Calculated properties

Q: What does r²SCAN give for MgCdBe2S4 (space group P2221)?
A: The net magnetic moment is 0.0 μB/atom.

Q: What does r2SCAN+rVV10 give for beta-NaFeO2-type magnesium tin nitride?
A: The volume is 14 Å³/atom.

Q: What does r²SCAN give for Ni2ZrSn (space group P63/mmc)?
A: The bulk modulus is 158 GPa.

Q: What does r²SCAN give for Nb2IrAl3 (space group P6_3/mmc, No. 194)?
A: The volume is 15 Å³/atom.

Q: What does r²SCAN give for ilmenite-type TiSnO3 (space group R-3, No. 148)?
A: The shear modulus is 24 GPa and the Young's modulus is 57 GPa.

Task: estimate the r2SCAN+rVV10 result for ordered Cs0.25Rb0.75CdCl3 (space group Im-3, No. 204).
Answer: formation energy -1.8 eV/atom

Q: What does r²SCAN give for La15RuO16Se4S8 (space group Pmm2)?
A: The bulk modulus is 81 GPa.

Q: What does r2SCAN+rVV10 give for a (011)-oriented germanium disulphide surface (space group I2_12_12_1, No. 24)?
A: The surface energy is 0.3 J/m2.

Task: estimate the HSE result for Ba12TiO8(O2)6 (space group P-4, No. 81).
Answer: computed least direct gap 3.21 eV and computed band gap with spin-orbit coupling 3.18 eV

Q: What does r²SCAN give for a (121)-oriented Sr2Cu2Ga surface (space group Immm, No. 71)?
A: The work function is 2.8 eV.

Q: What does r²SCAN give for NaTl2Sr(BO3)3 (space group R3, No. 146)?
A: The density is 6.02 g/cm³ and the cohesive energy is 5.28 eV/atom.

Q: What does r²SCAN give for Zn2GaVN4 (space group Pbca, No. 61)?
A: The bulk modulus is 176 GPa.

Task: estimate the r²SCAN result for the H(i) defect in Ti3NbN4 (space group I4/mmm, No. 139) (remark: in a cell of 16 atoms).
Answer: binding energy of one added H atom -2.25 eV and volume that one added H atom takes up 4.5 Å³

Task: estimate the HSE result for Mg47Zn6RuN36 (space group P-6, No. 174).
Answer: computed band gap 1.5 eV

Task: estimate the the study of adsorption in HSE06+D4 (starting from r2SCAN's structures) result for a (110)-oriented zinc-blende boron monophosphide surface (slab: large).
Answer: adsorption energy of H by HSE06+D4 -0.32 eV

Task: estimate the r²SCAN result for ZrCuHg (space group Pnma, No. 62).
Answer: formation energy -0.1 eV/atom

Q: What does r2SCAN+rVV10 give for Sc2W5O2 (space group I4/mmm, No. 139)?
A: The density is 13.94 g/cm³, the energy above competing phases is 118 meV/atom, the cohesive energy is 7.57 eV/atom and the states at Fermi level is 0.28 per eV per atom.

Task: estimate the r²SCAN result for Hf3TaCd2B6 (space group P3m1).
Answer: volume 13 Å³/atom

Task: estimate the r²SCAN result for MgCu (space group P6_3/mmc, No. 194).
Answer: volume 15 Å³/atom

Q: What does r²SCAN give for Hf3Co2Si3 (space group Cmcm, No. 63)?
A: The energy of the cheapest swap of two unlike atoms is 1.98 eV.

Q: What does r²SCAN give for silicon hexaboride (space group R-3m, No. 166)?
A: The net magnetic moment is 0.1 μB/atom.

Q: What does r2SCAN+rVV10 give for CsSn7Se8S6 (space group R-3, No. 148)?
A: The computed band gap is 0.0 eV.

Task: estimate the r²SCAN result for a (001)-oriented Lu5Pd2Cu surface (space group I4/mcm, No. 140).
Answer: surface energy 1.1 J/m2

Q: What does r²SCAN give for BaPbSe2 (space group Fd-3m, No. 227)?
A: The computed band gap is 2.4 eV.